First-principles data

* CaAs₂ [Pna2₁, no. 33]: AFQMC on cohesion (against r2SCAN) correction by AFQMC to the cohesive energy -0.13 eV per atom
* V8MoTc2 [C2/m], (132) surface: r²SCAN surface energy 3.20 J/m2
* Tc2FeAl3 [Pmmm], (110) surface: r²SCAN work function 4.47 eV
* Zn₄RuZr [Cmcm, no. 63]: r²SCAN energy of formation -0.13 eV/atom